DFT results

| crystal | space group | case | method | result |
|---|---|---|---|---|
| hexagonal Ti₄PbZnN₂ | P6̄m2 | neutral missing Ti atom (VTi) (site 1 of 2), 32-atom supercell, referenced to the pure elements | rVV10 | formation energy 2.95 eV |
| Y2Pd2Pt4Si | C2/m | - | PET-MAD-S 1.6 (machine-learned potential) | formation energy -1.10 eV per atom |
| ZnCr2SnO6 | R3 | neutral Cr vacancy (site 2 of 2), 40-atom cell | DFT (PBEsol) | calculated gap between filled and empty levels 0.000 eV |
| YPd3Au4 | Immm | (100) surface, 9.9 Å film | GAM | density of states within about 0.2 eV of the Fermi level 0.367 states/eV per atom |
| zircon VGdO₄ | - | - | mTASK | calculated widest gap near the Fermi level 4.019 eV; calculated gap between filled and empty levels 4.019 eV |
| tetragonal Zr₄HfC₄ | I4/m | (101) facet, 11.8 Å thick film | DFT (r2SCAN) | density of states within about 0.2 eV of the Fermi level 0.378 states/eV per atom |
| Pt2PdIn4 | - | (10-11) film, about 7 Å thick (on the ordered crystal's own axes), with Ga for the outermost In | r²SCAN-L | density of states within about 0.2 eV of the Fermi level 0.380 states/eV per atom |
| monoclinic Hg₃Se₂Te | Cc | (010) facet, 20.0 Å thick film | DFT (r2SCAN) | electron affinity 5.08 eV |
| hexagonal MoFe₂ | P6₃/mmc | (101̄0) facet, 12.0 Å thick film | vdW-DF2 | work function 4.74 eV |
| orthorhombic InRh₃Mg₂ | Cmmm | (100) facet, 11.0 Å thick film | r²SCAN+D3(BJ) | density of states within about 0.2 eV of the Fermi level 0.453 states/eV per atom |
| polar orthorhombic ZrO₂ | - | Zr-site Re (ReZr), substituted fraction x = 1/8 | rMS-RPBEl | calculated gap between filled and empty levels 1.240 eV |
| orthorhombic IrMo₂Nb | Ama2 | - | DFT (PBEsol) | density of states within about 0.4 eV of the Fermi level 1.020 states/eV per atom |